Simulation summary

An O atom (bonded to 1 H at 0.97 Å and 1 In at 2.09 Å with an angle of 106°; bonded to the added H; 2.6 Å into the amorphous InGa3Zn2O8 from the interface) at a Ga vacancy with added 3 H (charge 0; 2.5 Å into the amorphous InGa3Zn2O8 from the interface) in a stack of a-HfO2/a-InGa3Zn2O8 stack was studied in HSE06 ΔSCF (remark: atoms' shifts narrowly missed their lab check; one small model of the interface), where its O 1s core-level shift with respect to the mean binding energy in the interior of a-InGa3Zn2O8 without the defect equals 0.29 eV. Within HISS + one-dimensional multiphonon theory with HSE06 coupling, a complex of magnesium substituting for silicon and titanium substituting for silicon (Mg_Si–Ti_Si) in beta-trisilicon tetranitride (N↑ − N↓ equivalent to 1 μB at q = +1 and 0 μB at q = 0) (remark: from an extrapolated curve; near or past the s-wave limit, so it only shows fast capture; such values missed their lab check badly, and real capture can be far faster) is found to have a hole capture cross-section σ_p at 300 K via direct multiphonon emission, defect charge q = 0 before capture of 4.7e-14 cm². Within r2SCAN on HSE06 geometries, lutetium substituting for hafnium (Lu_Hf) in o-hafnium(IV) oxide (Pca2_1, no. 29) (charge 0, spin 1/2, about C1 symmetry, nucleus: Hf with 7 O at 2.03 to 2.24 Å, 2.24 Å from the atom with the most spin) (remark: a lower, rearranged state exists; the defect's images may have set the spin's place; the electron may be partly the host's own; the isotropic part lacks core polarization) is found to have a Hf-177 isotropic HFCC of -8.22 MHz and a ¹⁷⁷Hf dipolar HFC A_dip (A∥ = A_iso + 2A_dip) of 0.40 MHz. A Zn atom (bonded to 4 O; 3.65 Å from the defect) at an O vacancy (charge +2; the missing O was bonded to 1 Ga and 3 Zn; nearest metals Zn at 2.2 Å, Zn at 2.4 Å, Zn at 2.8 Å, Ga at 2.9 Å and Ga at 3.1 Å) in amorphous ternary oxide containing gallium and zinc in a mole ratio of 1 to 5 was studied in HSE06 on r2SCAN geometries (remark: such values missed their lab check; a learned potential made the glass; includes a lasting rearrangement of the glass), where its zinc-67 quadrupolar coupling C_Q equals 10.4 MHz. The removal of one surface atom as NH3(g) on GaN(0001) with 5.7 × 10¹⁴ HF/cm² adsorbed on an initial termination of 75% Ga–NH2 and 25% Ga–NH3 (cell area 1.05 nm²) was studied in HSE06//r2SCAN+rVV10 (remark: not checked against measurements; an upper bound; the polar slab has an unscreened field), where its energy required for removal at the least strongly held site found, any ligands being taken from the surface equals 0.22 eV. Within r²SCAN, a complex of niobium substituting for zirconium and a hydrogen interstitial defect (Nb_Zr–H_i) in m-zirconium(IV) oxide (global-minimum configuration found for each charge state) (remark: not checked against measurements) is found to have a relaxation volume in charge state +1 with the Fermi level at the valence band maximum of -2.8 Å³ and a relaxation volume for q = +1, E_F at the CBM of -2.7 Å³. the aqueous cleavage of the Si-O bond of SiF-O at a bridgehead of the cage Si(OSiH2O)3SiH (a cluster model of SiO2) by HF with H3O⁺ (reactants plus 3 explicit H2O, preformed etchant complex conc. 1 M, associative mechanism) was studied in ωB97M-V/SMD//B3LYP-D4 (remark: this method missed its lab check), where its complexation free energy at 25 °C (reactant complex minus separated reactants) equals 34.2 kJ/mol, its relative Gibbs energy of TS1 (Si-F bond forming and H transfer, 25 °C, separated reactants taken as zero) equals 66.0 kJ/mol, its free energy of intermediate 1 (adduct) at 25 °C with respect to the separated reactants equals 55.9 kJ/mol, its G_rel of intermediate 2 (adduct, 25 °C, reference: reactants at infinite separation) equals 46.9 kJ/mol and its product-complex free energy at 25 °C, referenced to the free reactants equals 10.5 kJ/mol. Niobium substituting for lead (Nb_Pb) in PbZrO3 (lead(II) zirconate) (Pbam, no. 55) (4h site, CN = 8 (O), d_avg = 2.73 Å) was studied in r²SCAN (remark: the spin is unsure), where its number of unpaired electrons per defect of charge +3 equals 0.0, its number of unpaired electrons per defect of charge +1 equals 2, its number of unpaired electrons per defect of charge -5 equals 0.0 and its local magnetic moment on the Nb atom in charge state +1, within its PAW sphere equals 1.39 μ_B. Within r2SCAN+rVV10, Er-doped antipolar orthorhombic Pbca ZrO2 with 6.25% Er on the cation sites and 1.56% charge-compensating O vacancies on the O sites (epitaxial constraint: polar phase (111), biaxial strain -2%, orientation of lowest energy for this phase, 1 SQS, Zr30Er2O63) is found to have an effective coordination number of Er of 6.4, a mean interatomic distance from Er to its bonded neighbors of 2.231 angstrom, an effective coordination number of Zr of 6.7, a mean interatomic distance from Zr to its bonded neighbors of 2.133 angstrom, an effective coordination number of O of 3.4 and a mean interatomic distance from O to its bonded neighbors of 2.136 angstrom. Within HSE, a Si dangling bond (backed by two O and one Si) with added Br near the interface of SiO2 on Si(110) (1.4 Å into the a-SiO2 from interface 1) (remark: one site in one model; the site was built around H, so may be tight; a lower structure may be missing; not checked against measurements) is found to have an energy of passivation with Br2 molecules as the source or sink of atoms (E_F midway between the Si VBM and CBM, negative if exothermic) of -1.96 eV and an energy change on passivation by HBr, giving off 1/2 H2, with the Fermi level at the centre of the silicon band gap (negative if energy is released) of -1.41 eV. Within r²SCAN, barium substituting for hafnium (Ba_Hf) in hafnon (hafnium(IV) silicate) (remark: this charge state isn't settled) is found to have a d_NN(Ba–O) at q = -1 of 2.34 angstrom, a magnitude of the Ba displacement from its lattice site for defect charge -1 of 0.04 angstrom, a d_NN(Ba–O) at q = -2 of 2.38 angstrom and a magnitude of the Ba displacement from its lattice site for defect charge -2 of 0.01 angstrom. The band of the bend of OH bonded to Si (mixed with the Si-O stretch of OH bonded to Si; motion of the slab's own bonds; 2 modes per cell) at the reacting site before the step O-H* + HfCl4 → O-HfCl3* + HCl on α-cristobalite SiO2(101) with 4.9 single silanols per nm² (1.6 nm² cell) was studied in GGA-PBEsol (remark: not checked against measurements), where its infrared intensity I_⊥ (per cell, field perpendicular to the surface plane) equals 23 km/mol. Within HSE06 on r2SCAN geometries, MgZnO2 (Pmc21) with 6.25% of the Zn sites occupied by Hf (1.3×10²¹ cm⁻³) (ordered alloy, neutral dopants in a periodic supercell, undoped r2SCAN lattice parameters, without SOC) (remark: not checked against measurements) is found to have a mean energy of the Hf d level in the conduction band relative to the VBM of 7.44 eV, an offset from the valence band maximum to the low-energy edge of the hafnium d resonance in the conduction band of 7.00 eV, a top of the Hf d states in the conduction band, measured from the valence band maximum of 8.06 eV, a fractional occupation of the Hf d level in the conduction band of 0.0 % and a Hf contribution to the Hf d-derived level in the conduction band of 46 %. SiHCl2 adsorbed on Si-terminated NbSi2(10-12) precovered with 5.2 I per nm² (1.53 nm² cell) was studied in rev-vdW-DF2, where its nearest-neighbor distance from adsorbate Si to surface Si equals 2.38 angstrom, its maximum Cl-Si bond length within the adsorbate equals 2.08 angstrom and its Si–H bond length in the adsorbate equals 1.49 angstrom. the aqueous Si(OSiH3)F2-OSiH3 + HF2⁻ reaction (Si–O cleavage, SiO2 cluster model) (plus 2 explicit H2O, etchant conc. 1 M, proceeding associatively) was studied in B3LYP-D4/C-PCM (remark: this method missed its lab check), where its Gibbs energy change at 25 °C on going from the structure at the foot of the ωB97M-V barrier to the one at its top equals 49.5 kJ/mol. Within PBE0-D3(BJ)/SMD//B3LYP-D4, HCl-mediated Sc–O bond scission in the Sc2O3 model cluster Sc(OH)F(H2O)-OSc(OH)2(H2O) in water (microsolvated by 3 additional waters, etchant at 1 mol L⁻¹ with its components already associated, alternative to the lowest-energy path found, new group first adds to the metal) (remark: this method missed its lab check; the metal has fewer neighbors than in many solids, so may react far more easily than its film; the metal may hold too few waters; ωB97M-V's barriers on metals are below measured ones; forms with a further bridge, which can be much lower, were left out) is found to have a maximum Gibbs energy rise from the reactants or any minimum to a later transition state at 25 °C of 49.3 kJ/mol. the aqueous equilibrium [Rh(H2O)6]³⁺ + C6H4N3⁻ ⇌ [Rh(C6H5N3)(OH)(H2O)4]²⁺ + H2O (ligand, in any protonation state: benzotriazole) was studied in LC-ωPBE-D3(BJ)/SMD//B3LYP-D4 with no outer waters (remark: the same calculation in ωB97M-V/SMD missed its lab check; the method's mean absolute error on like measurements is 10.4 log units), where its decadic logarithm of the complexation constant at 25 °C equals 25.7. A C atom (bonded to 2 C at 1.27 to 1.33 Å with an angle of 165°; 1.1 Å from the defect's centre; 0.8 Å into the 4H-SiC from the interface at the Si face (0001) of 4H-SiC) at a regular C-C bond with added O (charge +2; 0.9 Å into the 4H-SiC from the interface at the Si face (0001) of 4H-SiC) in a stack of SiO2 on 4H-SiC(0001) and (000-1) (model 4) was studied in HSE (remark: one small model of the interface; atoms move off their sites; the passivant doesn't stay bonded at the defect; a bond of the stack has broken; the named bond stays whole, and another breaks), where its ground-state intrinsic atomic orbital (IAO) charge on the carbon atom equals 0.21 e. In2O3 (Ia-3) with Mn on 3.12% of the In sites (9.5×10²⁰ cm⁻³) (periodic array of neutral dopants, site beside 6 O, at the undoped r2SCAN lattice, site symmetry 2, no spin-orbit coupling) was studied in TASK on r2SCAN geometries (remark: not checked against measurements; another form is close in energy, and other methods may prefer it; one dopant per cell can't show mixed charge states), where its host-band free-carrier density normalised to the dopant density equals 0.00. polar o-ZrO2 with 12.5% of the cations replaced by Ti ((111) epitaxial film, biaxial strain of -2%, alloy modelled by one Zr28Ti4O64 SQS, spatially uniform switching via a tetragonal structure) was studied in LDA (remark: the same calculation in r2SCAN+rVV10 missed its lab check; the tetragonal structure is distorted; real films switch at far lower fields), where its intrinsic coercive field for forward switching, from the steepest slope of the energy path equals 12.2 MV/cm and its intrinsic E_c from the steepest slope of the path (backward) equals 11.2 MV/cm. A complex of magnesium at a substitutional site and a hydrogen interstitial defect (Mg_C–H_i) in C (carbon) (Fd-3m, no. 227) (charge 0, spin 1/2, about Cs symmetry, nucleus: Mg with 1 H at 1.56 Å and 10 C at 1.80 to 2.49 Å, part of the defect, 1.8 Å from the atom with the most spin) was studied in PBEsol on HSE06 geometries (remark: the isotropic part lacks core polarization), where its isotropic HFCC of magnesium-25 equals 6.11 MHz and its anisotropic ²⁵Mg hyperfine coupling constant b (A∥ = a + 2b) equals -6.74 MHz. La on Nb's site in Nb4N3 (I4/mmm) (the lowest of the inequivalent sites) was studied in r²SCAN (remark: not checked against measurements), where its La impurity formation energy, referenced to bulk La and bulk Nb equals 1.76 eV. Within B3LYP-D4/C-PCM with no outer waters, [Ca(C4H5O6)(H2O)7]⁺(aq) (square antiprismatic, singlet, ligand bound by 1 carboxyl O, protonated at alcohol O ×2 and carboxyl O; ligand, in any protonation state: L-tartrate) is found to have a r(Ca–O_carboxyl) of 2.405 angstrom, a r_min(Ca–O_water) of 2.463 angstrom and a longest Ca–OH2 bond length of 2.525 angstrom. Within RPBE//r2SCAN+rVV10, the reaction GeH3SiH3(g) → GeH3* + SiH3* (dissociative adsorption; the two halves go to facing atoms of two dimer rows) at whichever two nearby dimer atoms give the lowest path (bare Ge and bare Ge) on clean (001) surface of germanium with 2×1 periodicity (surface supercell of 2.56 nm²) (remark: r2SCAN+rVV10 missed its lab check on barriers) is found to have a barrier height referenced to the adsorbed state of 0.74 eV, an apparent barrier referenced to separated reactants of 0.93 eV, a backward reaction barrier of 1.54 eV and an overall reaction barrier, maximum energy rise from any state to a subsequent state of 0.93 eV. Within HSE, a complex of tungsten substituting for indium and a zinc-on-gallium antisite defect (W_In–Zn_Ga) in InGaZnO4 (indium gallium zinc oxide) (P2/m, no. 10) (Ga and Zn ordered in rows, charge 0, spin 1, on the In site with 6 O at a mean 2.19 Å, about Cs symmetry, nucleus: Zn with 4 O at 1.97 to 2.07 Å, part of the defect, 3.62 Å from the atom with the most spin) (remark: sensitive to the k-mesh; the isotropic part lacks core polarization) is found to have an a_iso(⁶⁷Zn) of 2.03 MHz and an axial component (A∥ − A_iso)/2 of the ⁶⁷Zn hyperfine tensor of 0.15 MHz. Within r2SCAN+rVV10//rev-vdW-DF2, Rh(MeCp)(chd) adsorbed on Rh(211) precovered with 7.3 CO per nm² (1.78 nm² cell, chd: 1,3-cyclohexadiene) (remark: the same calculation in rev-vdW-DF2 missed its lab check on clean surfaces; the slab's lower magnetic state isn't used) is found to have an E_ad (negative = bound) of -2.91 eV. Si–Si scission by aqueous N(CH3)4⁺/OH⁻ in Si(SiH3)2F-SiH3 (Si cluster model) (reactants plus 3 explicit H2O, preformed etchant complex conc. 1 M, associative mechanism) was studied in LC-ωPBE-D3(BJ)/SMD//B3LYP-D4 (remark: this method missed its lab check), where its complexation free energy at 25 °C (reactant complex minus separated reactants) equals 16.7 kJ/mol, its G(adduct intermediate) − G(separated reactants) at 25 °C equals -10.0 kJ/mol, its Gibbs energy ΔG of the second TS (silicon–silicon bond cleavage and hydrogen transfer) relative to the separate reactants at 25 °C equals 30.8 kJ/mol and its product-complex free energy at 25 °C, referenced to the free reactants equals -92.1 kJ/mol. The band of the Si-O stretch of OH bonded to Si (mixed with the bend of OH bonded to Si; motion of the slab's own bonds; the higher in wavenumber of 2 such; one mode per cell) at the reacting site after the step H2O(g) → OH* + H* (at the two atoms of one dimer (bare Si and bare Ge)) on (2×1) Si(001) with H termination everywhere else (simulation cell of 2.4 nm²) was studied in GGA-PBEsol (remark: not checked against measurements; the product may have lower forms), where its infrared intensity I_⊥ (per cell, field perpendicular to the surface plane) equals 0.0 km/mol. Within HSE, C on O's site next to F on O's site in bixbyite In2O3 (Ia-3) (charge 0, spin 1/2, about C1 symmetry, nucleus: In with 5 O at 2.15 to 2.33 Å and 1 C at 2.21 Å, 2.21 Å from the atom with the most spin) (remark: this charge is never the stable one; the isotropic part lacks core polarization) is found to have an isotropic hyperfine coupling constant a_iso for ¹¹⁵In of 15.2 MHz and a ¹¹⁵In dipolar hyperfine coupling T (A∥ = A_iso + 2T) of 15.6 MHz. an As vacancy near the interface of Al2O3 on Ga-terminated GaAs(001) (1.7 Å into the GaAs from interface 1, the upper cation-terminated (001) face of GaAs against Al2O3) was studied in r²SCAN (remark: one site in one model; a metastable level in HSE06; the defect moves or rebonds away from this site; the same calculation in HSE06 missed its lab check), where its ε(-2/-3) − E_VBM, GaAs equals 0.49 eV. Within LDA on r2SCAN+rVV10 geometries, a shorted FeCAP made of (001)-oriented Pca21 Hf0.5Zr0.5O2 and Mo(110) electrodes (8 cation planes thick, ordered alloy, bcc Mo strained to fit the film, abrupt single-domain model, polarization counted from cubic fluorite, with Mo in place of all the outermost cations and 1 O added for each outermost cation at its top interface, at the bottom electrode) (remark: the same calculation in r2SCAN+rVV10 missed its lab check; sensitive to spin; includes any change in the interface's bonding) is found to have a change in the interfacial barrier E_C − E_F on ferroelectric switching (P away from minus toward the electrode) of 0.22 eV. Within rev-vdW-DF2, SiH3CH3 adsorbed on Si-terminated tetragonal MoSi2(112) precovered with 16.9 F per nm² (1.24 nm² cell) (remark: this method missed its lab check on clean surfaces; the surface itself rearranges; the layer has a lower arrangement that the search missed; may include a further rebuilding of the surface) is found to have an E_ad (negative = bound) of -0.23 eV and a change in adsorption energy relative to the clean surface (positive = weaker binding) of 0.08 eV.